DFT results

## orthorhombic V5Mn6Ge (010) surface in #65, 6.0 Å thin film
PET-OMat-S (machine-learned potential) results
surface formation energy: 3.02 J/m2

## monoclinic Y2Cr2CSi2 in #12, Va(Si) (q = 0) defect, 28 atoms per supercell
r2SCAN meta-GGA results
average DOS within approximately ±0.4 eV of the Fermi level: 0.566 states/eV per atom

## triclinic Cu3AgPb2Te6 in #1
HSE06 hybrid DFT results
calculated band gap Eg: 0.00 eV

## rhombohedral copper peroxide in #166, two-dimensional (2D) nanosheet, 4 ML
r²SCAN+D4 results
E_vac − EF: 7.85 eV

## tetragonal Au6CuIn2 in #136
PET-OMat-S (machine-learned potential) results
shear modulus (VRH average): 17.01 GPa
isotropic Young's modulus in the Voigt–Reuss–Hill (VRH) scheme: 48.47 GPa
elastic stiffness constant C11: 120.0 GPa
elastic stiffness constant C12: 93.40 GPa
elastic stiffness constant C13: 105.3 GPa
elastic stiffness constant C33: 130.5 GPa

## tetragonal In4GaP5 (100) surface in #119, 8.2 Å thin film
HSEsol results
remark: doubtful: it includes the strain energy of another functional's geometry
surface formation energy: 0.76 J/m2

## monoclinic Ga4AlP3Sb2 (010) surface in #8, 6.1 Å thin film
optPBE-vdW results
remark: doubtful: it includes the strain energy of another functional's geometry
surface formation energy: 0.73 J/m2

## trigonal Hf3Zr2TaN6 in #156, S(N) defect (site 5 of 6), 1 out of 24
r2SCAN meta-GGA results
cell parameter a: 3.138 Å
unit-cell parameter c: 16.60 Å
mean dopant-site bond length (CN = 6): 2.423 Å
relative change in volume per atom: 2.042 %